Computed values

## HfO2:Zr (antipolar Pbca, 25% of cation sites, adjacent cation planes ⊥ polar-phase b filled sequentially), fully relaxed Hf24Zr8O64 supercell
LDA results
shortest lattice parameter of the pseudocubic cell: 4.958 Å
intermediate pseudocubic lattice parameter: 5.008 Å
longest pseudocubic lattice constant: 5.185 Å

## amorphous multicomponent oxide with In, Ga and Zn cations in a mole ratio of 10:1:1, H atom (of a hydroxyl; nearest O at 1.002 and 1.64 Å; its O has In at 2.12 Å (which has 6 O), In at 2.27 Å (5 O), In at 2.31 Å (6 O)) at interstitial H (charge +1; as a hydroxyl; nearest metals In at 2.7 Å, In at 2.7 Å, In at 2.8 Å, In at 2.8 Å and In at 2.9 Å)
LAK on r²SCAN geometries results
remark: such values missed their lab check, which had only other elements; a learned potential made the glass
²H C_Q: 0.185 MHz
asymmetry parameter of the nuclear quadrupole interaction: 0.02

## Si2N2O (Cmc21), F on O's site next to interstitial H, charge -1, spin 1/2, about Cs symmetry, nucleus: O with 2 Si at 1.63 Å, 3.66 Å from the atom with the most spin
HSE06 results
remark: this charge is never the stable one
¹⁷O Fermi contact term: -3.59 MHz
¹⁷O axial hyperfine parameter b with A∥ = a + 2b: -1.68 MHz
¹⁷O NQCC: -5.08 MHz
nuclear quadrupole coupling asymmetry η: 0.13
net unpaired spin inside the atomic Voronoi polyhedron: 0.009 electrons
integrated p spin density inside the atomic PAW sphere: 0.007 electrons

## clean Si(100)-p(2×2) asymmetric-dimer surface after addition of 10.2 Cl/nm², one impact of a neutral 25 eV Ar atom, incident along the normal, on a line that passes 1.55 Å from Cl 0.7 Å below the top and 1.81 Å from Cl 1.9 Å below the top, slab at 0 K
r²SCAN+rVV10 on r²SCAN geometries results
remark: not checked against measurements; one trajectory, not a mean
E(relaxed slab) + E(departed species at rest) − E(initial slab) − E(free projectile): 2.31 eV

## m-HfO2 (space group P21/c) with substitutional Y at 12.5% and Ce at 6.25% of cation sites plus charge-compensating vacancies at 3.12% of O sites, stress-free, Hf26Y4Ce2O62 SQS supercell, one configuration
r²SCAN+rVV10 results
remark: not checked against measurements
Hill-averaged bulk modulus: 193 GPa
Hill average of the shear modulus, μH: 86 GPa

## hydroxylated m-HfO2(-111) (2.3 terminal OH and 2.3 μ-OH per nm²), band of the bend of OH bonded to Hf (one mode per cell) at the reacting site before the step O-H* + SiMe3(NMe2) → O-SiMe3* + HNMe2, in-plane cell area of 1.3 nm²
r²SCAN+rVV10 results
remark: such values missed their lab check in r2SCAN+rVV10
harm. freq.: 690 cm-1

## reaction IrCl(CO)3(g) + 1/6 (CH3)2NNH2(g) → Ir(s) + 1/3 HCN(g) + 3 CO(g) + HCl(g)
ωB97M-V with measured sublimation enthalpies results
remark: this method missed its lab check
ΔH(298 K) of reaction: 1.41 eV

## third transition state in the aqueous cleavage of the Mo-O bond of MoO2(OH)-OMoO2OH (a cluster model of MoO3) by HO2⁻ (keeping its O-O bond), 3 further explicit waters, etchant at 1 mol/L, a path on which the metal first binds the new group; at this point: Mo-O breaks
ωB97M-V/SMD//B3LYP-D4 results
remark: the vibrations don't confirm a saddle
WBI(Mo–O_leaving): 0.09
IAO charge on the central Mo atom: 1.89 e
IAO atomic charge on the departing O atom: -0.76 e

## F⁻-mediated splitting of Ge(SiH3)2(OH)-SiH3 (SiGe model cluster) at its Ge–Si bond under aqueous conditions, 3 additional explicit H₂O, etchant at 1 mol L⁻¹, associative reaction path
LC-ωPBE-D3(BJ)/SMD//B3LYP-D4 results
remark: this method missed its lab check; ωB97M-V's barriers for Ge and SiGe are far above those from measured etch rates
Gibbs energy of activation at 25 °C taken as the largest increase from the reactants or any preceding minimum: 160.3 kJ/mol
decadic logarithm of the Eyring–Polanyi rate per bond in s⁻¹ at 25 °C with etchant at 1 mol dm⁻³: -15.3

## Pd2Si3Y3 (Cmcm, no. 63), crystal structure from r²SCAN, cell edges a, b, c in order of increasing length
LAK results
⟨vF⟩: 4.51 ×10⁵ m/s

## hydroxylated m-ZrO2(-111) slab carrying 4.5 bridging OH per nm², bis(ethylcyclopentadienyl)ruthenium adsorbed on a full inhibitor layer of butanal (bound by butanal + H* → C4H9O*; 3.0 per nm²), less one molecule per cell,, A = 1.33 nm² per cell
transition-state theory on r²SCAN+rVV10 results
remark: not checked against measurements; with estimated vibrations
Arrhenius parameter Ea of molecular desorption at 250 °C: 1.03 eV
log10(A_des / s⁻¹) for molecular desorption at 250 °C: 18.2
log10 k_des (k_des in s⁻¹) for desorption of the intact molecule at 150 °C: 6.0
log10 k_des (k_des in s⁻¹) for desorption of the intact molecule at 250 °C: 8.3
log10 k_des (k_des in s⁻¹) for desorption of the intact molecule at 350 °C: 9.9

## non-crystalline InGaZnO4 formed by cooling at 3 kelvin per picosecond, O atom (bonded to 1 In, 1 Ga and 1 Zn; 2.79 Å from the defect) at an O vacancy holding one H (charge +1; as H on metal; the missing O was bonded to 1 In, 1 Ga and 2 Zn; nearest metals Zn at 1.7 Å, Zn at 1.8 Å, Ga at 2.1 Å, In at 3.0 Å and Zn at 3.2 Å)
r2SCAN results
remark: not checked against measurements; a learned potential made the glass; includes a lasting rearrangement of the glass; without the cell's charged background, about 0.2 eV higher per unit of positive charge; with the core hole its sign may differ
initial-state ΔBE(O 1s) vs. the O mean in the defect-free film: 0.04 eV
initial-state O 1s core-level binding energy shift relative to the same atom in the defect-free structure: 0.30 eV

## pristine Mo(110), methanesulfonic acid adsorbed, surface cell area 1.12 nm², p = 10 Pa
transition-state theory on r²SCAN+rVV10 results
remark: a lower, reacted state exists
log10(equilibrium coverage) of the molecularly adsorbed species at 250 °C, as a fraction of sites and with reactions neglected: -1.6

## gas-phase reaction Zn(tfac)2 → Zn(tfac) + tfac, tfac: trifluoroacetylacetonato
CCSD(T)//PBE0-D3(BJ) results
remark: not checked against measurements
BDE_298: 441.2 kJ/mol

## bare Ru(0001), tricarbonyl(trimethylenemethane)ruthenium adsorbed on a full inhibitor layer of 1-hexyne (bound by BuCCH → C6H9* + ½ H2; 6.3 per nm²), 1.57 nm² cell
rev-vdW-DF2//r²SCAN+rVV10 results
remark: not checked against measurements
E_ads of the molecule (negative = bound): -0.31 eV

## amorphous multicomponent oxide with In, Ga and Zn cations in a mole ratio of 2:1:1, In atom (bonded to 6 O; 3.03 Å from the defect) at interstitial H (charge -1; as a hydroxyl; nearest metals Zn at 2.5 Å, Ga at 2.8 Å, In at 2.8 Å, In at 3.0 Å and In at 3.0 Å)
r2SCAN results
remark: not checked against measurements; a learned potential made the glass; it may ionize in a larger cell; metals trap two of the electrons, and in HSE06 such forms are almost never as stable as charge +1; without the cell's charged background, about 0.2 eV higher per unit of positive charge; with the core hole its sign may differ
initial-state ΔBE(In 1s) vs. the In mean in the defect-free film: -0.37 eV
initial-state In 1s core-level binding energy shift relative to the same atom in the defect-free structure: 0.05 eV

## slab of hexagonal wurtzite AlN(0001) in contact on both sides with the (0001) surface of short-circuited titanium electrodes, 8 cation planes thick, hcp Ti strained to fit the film, single domain
TASK on r²SCAN+rVV10 geometries results
remark: the same calculation in r2SCAN+rVV10 missed its lab check; the electrode is strained by up to 5.9%; an interface reacted; includes any change in the interface's bonding
n-type Schottky barrier for P away from the electrode relative to P toward it: -1.31 eV

## rock salt ZnO with Ca on 50% of the cation sites, stress-free, one quasi-random Zn24Ca24O48 cell
r²SCAN+rVV10 results
remark: not checked against measurements
a-axis length: 4.543 Å

## pristine W(110), reaction [C5H4N]* + Hf(NMe2)4 → NMe2* + [C5H4N]Hf(NMe2)3* (Hf(NMe2)4 = tetrakis(dimethylamido)hafnium) at a full inhibitor layer of pyridine (bound by pyridine → C5H4N* + ½ H2; 4.7 per nm²), A = 1.48 nm² per cell
optB88-vdW//r²SCAN+rVV10 results
remark: not checked against measurements; from a constrained structure, not a true saddle
ΔE‡ relative to the separated reactants: 4.04 eV
activation barrier from the adsorbed state: 4.88 eV

## rutile TiO2 with 3 Ga for Ti and 1 interstitial Ga in 12 formula units, lowest arrangement found, stress-free, space group P1, the ideal rutile cell's axes a ≤ b, single domain at 0 K and fixed strain
r²SCAN+rVV10 with PBEsol's Born charges and ε∞ results
remark: this method missed its lab check; the rutile cell can't hold a distortion that may lower it; undoped rutile TiO2 comes out much too soft
dielectric constant along c between fields of ±1 MV/cm: 78.7
induced polarization P_ind at E = 1 MV/cm (along c, stiffer polarity): 6.74 μC/cm²
energy-storage density W at E = 1 MV/cm (E ∥ c, stiffer polarity): 3.28 J/cm³
induced polarization at 1 MV/cm in the softer direction along the c axis: 7.01 μC/cm²
dielectric energy storage density at 1 MV/cm along the more polarizable of the +c and −c directions: 3.48 J/cm³

## (Ca, Zr)-codoped w-AlN with Ca on 16.7% and Zr on 16.7% of cation sites, film orientation (0001), +2% biaxial strain, single quasi-random Al32Ca8Zr8N48 supercell, mono-domain
r²SCAN+rVV10 results
remark: this method missed its lab check
effective piezoelectric coefficient d33,f of a clamped film along the film normal: 12.12 pm/V

## substitutional N on the O site in amorphous In-Zn-O (In:Zn = 1:2), at an O site originally bonded to Zn at 1.93 Å, Zn at 2.07 Å, Zn at 2.07 Å, Zn at 2.15 Å, Zn at 2.16 Å, Fermi level at the conduction band minimum, against ½N2 and ½O2
DD-PBE0 results
remark: a learned potential made the glass; not checked against measurements, and a related check on crystals missed; a single hole may be bound too weakly; one site in one model
E_form, charge state 0: 4.52 eV

## bulk cubic (fluorite, Fm-3m) CeO2
r²SCAN+rVV10 results
remark: not checked against measurements
volume per cation: 39.96 Å³

## amorphous Al2O3/amorphous InGaZnO4 heterostructure, O atom (bonded to 1 Al at 1.81 Å and 2 In at 2.02 to 2.15 Å; 1.9 Å into the amorphous InGaZnO4 from the interface) in a stack
HSE06 results
remark: one small model of the interface
IAO atomic charge of oxygen in the electronic ground state: -0.87 e

## Pt in place of one Ru atom 4.3 Å below the Al-terminated RuAl(100) surface
rev-vdW-DF2 results
remark: this method missed its lab check on pure metals
substitution energy of Pt for Ru relative to bulk Pt and bulk Ru: -1.38 eV

## (001)-oriented ferroelectric BaTiO3 film (P4mm) sandwiched between short-circuited nickel-terminated NiAl(001) electrodes, 17 cation layers, BaO-terminated, CsCl-type NiAl strained to match the film, abrupt interfaces, single domain
PBEsol with a finer k-mesh on r²SCAN+rVV10 geometries results
remark: the same calculation in r2SCAN+rVV10 missed its lab check; includes any change in the interface's bonding
n-type Schottky barrier for P away from the electrode relative to P toward it: 0.19 eV

## Si-site W at the (113) twin boundary in the C54 phase of TiSi2, solute coverage of one atom per 0.72 nm², a < b < c setting
RPBE results
remark: not checked against measurements
E_seg at the most stable segregation site, relative to a substitutional site in bulk TiSi2 (negative if bound): -1.65 eV

## charge-compensated Al/Ce co-doped polar orthorhombic Hf0.5Zr0.5O2 (Pca2_1) with Al on 6.25% and Ce on 3.12% of cation sites and vacancies on 1.56% of O sites, stress-free, Zr15Hf14Al2CeO63 SQS supercell, one configuration
r²SCAN+rVV10 results
average AIM (Bader) charge of Al: 2.60 e
average AIM (Bader) charge of Hf: 2.72 e
average AIM (Bader) charge of Zr: 2.69 e
average AIM (Bader) charge of Ce: 2.37 e
average AIM (Bader) charge of O: -1.36 e

## gas-phase dissociative electron attachment e⁻ + SeH(iPr) → SeH⁻ + iPr
PBE0-D3(BJ)//ωB97X-D3(BJ) results
remark: not checked against measurements
0 K thermochemical limit for the reaction: 0.41 eV

## cyclo[CCCCHCHCH]* → CCHCHCHCC* on Al-terminated Al3Ti(110)
r²SCAN+rVV10//rev-vdW-DF2 results
remark: not checked against measurements
energy of reaction with all species adsorbed separately: 0.66 eV

## Ni substituting for one Rh atom 2.2 Å beneath the stepped Rh(211) surface
RPBE on rescaled rev-vdW-DF2 geometries results
remark: the same calculation in rev-vdW-DF2 missed its lab check on pure metals
substitutional incorporation energy of Ni from its ferromagnetic elemental solid, with the displaced Rh placed in solid Rh: 0.05 eV
segregation energy relative to the equivalent site 4.5 Å below the surface (negative if this site is favored): -0.14 eV

## fcc Cu bicrystal with substitutional Ge at its Σ5 (210)[001] symmetric tilt boundary, one Ge atom per 0.14 nm² of GB area, tension normal to the GB at 0 K, lateral lattice parameters fixed, 30-site bicrystal, minimum width 3.6 Å, GB spacing 12 Å
PBEsol results
remark: not checked against measurements; the boundary with Ge rearranged before its highest stress
relative difference in ideal tensile strength (segregated minus clean boundary): -21.6 %